DFT results

At the r²SCAN level, the (10-11) facet of Cu$_2$HfP$_2$ in No. 164 shows a work function φ of 4.2 eV.
According to r²SCAN, the (02-21) facet of AgO$_3$Ta in No. 167 has an E$_{surf}$ of 1.0 J/m2.
At the r²SCAN level, the (01-12) facet of B$_4$BiO$_{12}$Sc$_3$ in No. 155 shows an E$_{surf}$ of 1.1 J/m2.
According to r2SCAN+rVV10, the (151) facet of Fe$_5$Ni in No. 65 has a work function φ of 4.5 eV.
At the r2SCAN+rVV10 level, HgAlSbTe in R3m shows a volume of 32 Å^3/atom.
At the r²SCAN level, the (11-20) surface of CuAl2Cr3S8 in R3m shows a non-dissociative CH$_4$ adsorption energy with the r2SCAN functional of -0.14 eV.
At the r²SCAN level, Ni$_7$Si in No. 225 shows an incompressibility of 224 GPa.
At the r²SCAN level, AgAuCd2 in Fm-3m shows a total magnetic moment per atom of 0.0 μB per atom.
According to r²SCAN, Ag$_3$GeP$_7$ in No. 11 has a formation enthalpy of -0.1 eV/atom.
According to r²SCAN, Ag$_6$Li$_3$Mg in No. 11 has a total magnetic moment per atom of 0.0 μB per atom.
At the RPBE level, the (001) facet of B$_2$FeMo$_2$ in No. 127 (slab: large) shows an OH adsorption energy (RPBE) of -1.239 eV.
According to HSE, WSi15F64 in P-43m has a computed band-gap energy of 3.8 eV.
According to r²SCAN, Al$_2$B$_2$Co$_3$ in No. 65 (spin-paired calculation) has a mass per unit volume of 6.25 g cm⁻³, a cohesion energy of 5.14 eV/atom and a DOS at E$_F$ of 0.59 per eV per atom.
According to r2SCAN, against HSE06's band edges, a substitutional Rb impurity at the Ba site in BaO$_3$Sr$_2$ in No. 164 has an acceptor CTL w.r.t. VBM of 0.76 eV and a deepest defect energy level (above the VBM or below the CBM, whichever is closer) of 0.76 eV.
At the r2SCAN+rVV10 level, Ag$_6$F$_{12}$Sc in No. 148 shows a rigidity modulus of 14 GPa and an elastic modulus (E) of 40 GPa.
According to r²SCAN, CdO$_6$Pb$_2$Te in No. 14 has a formation enthalpy of -1.3 eV/atom.
According to r²SCAN, the (40-41) surface of BaIr2O6 in R3 has an E$_{surf}$ of 1.0 J/m2.
According to r²SCAN, the (100) surface of La4SbTe3 in I4/mmm has a non-dissociative H$_2$ adsorption energy with the r2SCAN functional of -0.15 eV.
At the HSE level, Ba7Sr5Mo4N16 in P21 shows a volume of 20 Å^3/atom.
At the r²SCAN level, Ga$_8$Rh$_4$Zr$_3$ in No. 225 shows a formation enthalpy of -0.7 eV/atom.
According to PBEsol, at the ground state's structure, KLaS$_2$ in No. 166 has an estimated energy separation from the Ce³⁺ 5d state to the conduction band minimum of 0.13 eV.
According to r²SCAN, a Br interstitial defect in HfN$_5$Y$_4$ in No. 87 (remark: with one N atom pushed out of its site, with the framework broken) has a binding energy E$_b$ of one inserted Br atom of -4.88 eV.
According to r²SCAN, the (061) facet of Cu$_2$Li$_4$Sr in No. 65 has an E$_{surf}$ of 0.6 J/m2.
At the r2SCAN+rVV10 level, a neutral Cd monovacancy in BeCdSe$_2$ in No. 33 shows a M$_{tot}$(with vacancy) − M$_{tot}$(pristine) of 0.00 Bohr magnetons.